Simulation summary

We ran HSE06+D3(BJ)//r²SCAN+rVV10 on a 4-atom Ru cluster on monolayer 1T-HfS2 (lowest form found, unreacted with the surface) (remark: the same calculation in r2SCAN+rVV10 missed its lab check; a much lower form may have been missed; rests on an intact structure that is metastable against reacting with the surface; the flat form isn't level) and found that its energy to split into adsorbed clusters of 2 and 2 atoms is 1.84 eV.
We ran PBEsol on Pd_4 on clean β-Mo2N(001) (lowest-energy isomer identified, without surface reaction) (remark: the same calculation in r2SCAN+rVV10 missed its lab check; rests on an intact structure that is metastable against reacting with the surface) and found that its energy to split into adsorbed clusters of 2 and 2 atoms is 1.58 eV.
We ran HSE06+D3(BJ)//r²SCAN+rVV10 on a 4-atom Ta cluster on monolayer MoS2 (lowest form found, unreacted with the surface) (remark: the same calculation in r2SCAN+rVV10 missed its lab check; a much lower form may have been missed; rests on an intact structure that is metastable against reacting with the surface) and found that its energy to split into adsorbed clusters of 2 and 2 atoms is 6.40 eV.
When a 4-atom Cu cluster on bare bixbyite In2O3(111) (lowest form found, unreacted with the surface) is calculated with rev-vdW-DF2 (remark: the same calculation in r2SCAN+rVV10 missed its lab check; rests on an intact structure that is metastable against reacting with the surface), the energy to split into adsorbed clusters of 2 and 2 atoms is 1.44 eV.